First-principles data

compound, symmetry, measured, functional, result
O4ScTa, I-4m2, -, MACE-MPA-0 (machine-learned potential), C44 40.72 GPa; Poisson's ratio (Hill) 0.349; vL (polycrystal) 6.346 km/s; isotropic aggregate VS 3.058 km/s; Debye temperature ΘD from the average sound velocity 429.7 K
Ta2RuCu, P4mm, -, PET-OMAD-S (machine-learned potential), C44 105.6 GPa; Poisson's ratio (Hill) 0.348; vL (polycrystal) 4.672 km/s; isotropic aggregate VS 2.257 km/s; Debye temperature ΘD from the average sound velocity 305.8 K
AlRu2W, Fm-3m, -, DFT (PBEsol), C44 126.8 GPa; Poisson's ratio (Hill) 0.403
Si5Sn, I-4m2, -, GFN1-xTB (tight binding), C44 42.09 GPa; Poisson's ratio (Hill) 0.302; HV (empirical estimate) 5.569 GPa; vL (polycrystal) 6.519 km/s; isotropic aggregate VS 3.469 km/s; Debye temperature ΘD from the average sound velocity 403.4 K
epsilon-HfH2, I4/mmm, -, PET-OMAD-S (machine-learned potential), C44 37.90 GPa; maximum zone-centre vibrational frequency of the computational cell 1359 cm^-1; Poisson's ratio (Hill) 0.407; vL (polycrystal) 4.076 km/s; isotropic aggregate VS 1.615 km/s; Debye temperature ΘD from the average sound velocity 267.2 K
hcp Li, P63/mmc, "Debye temperature = 355 K (hcp, calorimetric); Li (Im-3m): Poisson's ratio = 0.362, transverse speed of sound = 2.8 km/s; Li (bcc, Im-3m): longitudinal speed of sound = 6030 m/s (293 K)", PET-OMAD-S (machine-learned potential), C44 4.72 GPa; Poisson's ratio (Hill) 0.344; vL (polycrystal) 5.756 km/s; isotropic aggregate VS 2.809 km/s; Debye temperature ΘD from the average sound velocity 344.7 K
zinc-blende BeSe, -, -, DFT (LDA), C44 70.55 GPa; Poisson's ratio (Hill) 0.225; vL (polycrystal) 5.989 km/s; isotropic aggregate VS 3.566 km/s; Debye temperature ΘD from the average sound velocity 462.3 K
CuAu-ordered Ga2AsSb, P-4m2, -, PET-OMAD-S (machine-learned potential), C44 43.40 GPa; Poisson's ratio (Hill) 0.247; HV (empirical estimate) 4.941 GPa; vL (polycrystal) 4.221 km/s; isotropic aggregate VS 2.447 km/s; Debye temperature ΘD from the average sound velocity 274.6 K
hexagonal TeZn, P6_3mc, "TeZn (F-43m): Poisson's ratio = 0.31, longitudinal speed of sound = 3.8 km/s (298 K); TeZn (phase not stated): Debye temperature = 220 K (calorimetric, T to 0 limit, from fit to heat capacity data)", PET-OMAD-S (machine-learned potential), C44 19.92 GPa; Poisson's ratio (Hill) 0.292; vL (polycrystal) 3.723 km/s; isotropic aggregate VS 2.016 km/s; Debye temperature ΘD from the average sound velocity 220.5 K
rock-salt BiSc, -, -, DFT (PBE), C44 20.72 GPa; Poisson's ratio (Hill) 0.276; vL (polycrystal) 3.615 km/s; isotropic aggregate VS 2.012 km/s; Debye temperature ΘD from the average sound velocity 221.3 K
Ag2AuIn, P-6m2, -, DFT (r2SCAN), "C44 27.78 GPa; Drude ħω_p (rms average over x, y and z) 7.227 eV; Drude ħω_p (ab-plane component) 7.219 eV; unscreened plasma frequency along c 7.242 eV; direction-averaged resistivity scaling figure of merit (ρ0λ) 11.47 10⁻¹⁶ Ω m²; (ρλ)_ab 11.05 10⁻¹⁶ Ω m²"
δ′-Al3Li, Pm-3m, -, DFT (PBEsol), C44 42.79 GPa; Poisson's ratio (Hill) 0.234; vL (polycrystal) 7.425 km/s; isotropic aggregate VS 4.378 km/s; Debye temperature ΘD from the average sound velocity 573.0 K
BeSiTa, P6_3/mmc, -, PET-OMAD-S (machine-learned potential), C44 137.8 GPa; Poisson's ratio (Hill) 0.210; vL (polycrystal) 5.921 km/s; isotropic aggregate VS 3.587 km/s; Debye temperature ΘD from the average sound velocity 506.1 K
Al2As2InN, I-4m2, -, PET-OMat-S+D3(BJ) (machine-learned potential), C44 38.89 GPa; Poisson's ratio (Hill) 0.324; HV (empirical estimate) 5.201 GPa; vL (polycrystal) 5.230 km/s; isotropic aggregate VS 2.668 km/s; Debye temperature ΘD from the average sound velocity 333.4 K
CHfN3Ti3, P4mm, -, SevenNet-0 (machine-learned potential), C44 103.7 GPa; Poisson's ratio (Hill) 0.284; vL (polycrystal) 7.909 km/s; isotropic aggregate VS 4.346 km/s; Debye temperature ΘD from the average sound velocity 661.2 K
rutile O2Os, -, -, PET-OMAD-S (machine-learned potential), C44 90.43 GPa; Poisson's ratio (Hill) 0.369